Computed values

| compound | space group | functional | result | measured |
|---|---|---|---|---|
| Cs2CrF4 (cesium chromium fluoride) | P2_1/c, No. 14 | r2SCAN+U+rVV10 | theoretical density 4.41 g cm⁻³; formation energy with respect to competing phases 105 meV per atom | - |
| Cs2FeO(PO4) | Ama2, No. 40 | r2SCAN+U | theoretical density 4.03 g cm⁻³ | - |
| Li-Ca compound LiCa3 | P4/mmm, No. 123 | r²SCAN | theoretical density 1.40 g cm⁻³; cohesive energy 1.95 eV per atom; density of states at the Fermi level 1.06 per eV per atom | - |
| NaOH | I4/m, No. 87 | GGA-PBE | theoretical density 1.91 g cm⁻³; formation energy with respect to competing phases 21 meV per atom; cohesive energy 3.46 eV per atom | NaOH (Cmcm): density 2.03 g/cm³, cohesive energy 999.75 kJ/mol (298 K) |
| Li4SiS4 | C2/c, No. 15 | r²SCAN | theoretical density 1.99 g cm⁻³; formation energy with respect to competing phases 59 meV per atom; cohesive energy 3.82 eV per atom | Li4SiS4 (orthorhombic, Pnma): density 1.864 g/cm³ (calculated from X-ray cell) |
| HgF2 (mercury fluoride) | P6_3/mmc, No. 194 | r²SCAN | theoretical density 10.40 g cm⁻³; formation energy with respect to competing phases 121 meV per atom; cohesive energy 2.23 eV per atom | HgF2 (Fm-3m): cohesive energy 2.25 eV per atom (heats of formation) |
| LiSrCoO3 (lithium strontium cobalt oxide) | P4/mmm, No. 123 | r2SCAN+U | theoretical density 4.67 g cm⁻³; density of states at the Fermi level 0.073 per eV per atom | - |
| Cs2KCdCl5 | Pmm2 | r2SCAN+rVV10 | theoretical density 3.22 g cm⁻³; formation energy with respect to competing phases 42 meV per atom; cohesive energy 3.18 eV per atom | - |
| CuMnWCl6 (copper manganese tungsten chloride) | P3, No. 143 | r2SCAN+U | theoretical density 4.00 g cm⁻³; formation energy with respect to competing phases 26 meV per atom | - |
| Cs3Zn4Sb5O18 | C2, No. 5 | r2SCAN+rVV10 | theoretical density 4.89 g cm⁻³; cohesive energy 4.16 eV per atom | - |
| LaAuGe (lanthanum gold germanide) | P2_13, No. 198 | r²SCAN | theoretical density 8.97 g cm⁻³; cohesive energy 4.58 eV per atom | - |
| IrSiTe3 | R-3, No. 148 | r2SCAN+rVV10 | theoretical density 7.52 g cm⁻³; formation energy with respect to competing phases 99 meV per atom; cohesive energy 4.22 eV per atom | - |
| NaAcSe2 (sodium actinium selenide) | P-3m1, No. 164 | r2SCAN+rVV10 | theoretical density 5.47 g cm⁻³; formation energy with respect to competing phases 83 meV per atom; cohesive energy 4.51 eV per atom | - |
| MnNb2O6 | C2/m | r2SCAN+U | theoretical density 4.88 g cm⁻³ | MnNb2O6 (columbite, Pbcn): density 5.27 g/cm³ (X-ray density) |
| CsBaCl3 (cesium barium chloride) | Pnma, No. 62 | GGA-PBE | theoretical density 3.31 g cm⁻³; formation energy with respect to competing phases 10 meV per atom; cohesive energy 3.75 eV per atom | - |
| BeTa4N5 (beryllium tantalum nitride) | R3m, No. 160 | r²SCAN | theoretical density 13.02 g cm⁻³; formation energy with respect to competing phases 78 meV per atom; cohesive energy 7.20 eV per atom; density of states at the Fermi level 0.24 per eV per atom | - |
| Cs2AgTaSe4 (cesium silver tantalum selenide) | C2, No. 5 | r²SCAN | theoretical density 5.01 g cm⁻³; formation energy with respect to competing phases 7 meV per atom; cohesive energy 3.93 eV per atom | - |
| Mg3Fe3O4(BO3)2 | P2/m, No. 10 | r²SCAN | theoretical density 4.06 g cm⁻³; formation energy with respect to competing phases 30 meV per atom; cohesive energy 5.70 eV per atom; density of states at the Fermi level 0.14 per eV per atom | - |
| Mn2CrTaO6 | R3 | r2SCAN+U | theoretical density 6.48 g cm⁻³ | - |
| KCoAu3(CN)6 | C2, No. 5 | r²SCAN | theoretical density 4.62 g cm⁻³; cohesive energy 5.16 eV per atom | KCo(Au(CN)2)3 (trigonal, P312): density 4.48 g/cm³ (single crystal, measured density) |
| V6BAs2 | P-62m, No. 189 | GGA-PBEsol | theoretical density 6.93 g cm⁻³; density of states at the Fermi level 0.63 per eV per atom | - |
| Ce-Mn-Fe compound Ce2Mn2Fe15 | R-3m, No. 166 | r²SCAN | theoretical density 7.57 g cm⁻³; formation energy with respect to competing phases 65 meV per atom; cohesive energy 4.38 eV per atom; density of states at the Fermi level 0.73 per eV per atom | - |
| Ca(OH)2·H2O | C2/m | r2SCAN+rVV10 | theoretical density 2.04 g cm⁻³; formation energy with respect to competing phases 17 meV per atom; cohesive energy 4.18 eV per atom | - |
| NiBe3Al2 | Cmcm | r²SCAN | theoretical density 3.74 g cm⁻³; formation energy with respect to competing phases -2 meV per atom; cohesive energy 4.17 eV per atom; density of states at the Fermi level 0.17 per eV per atom | - |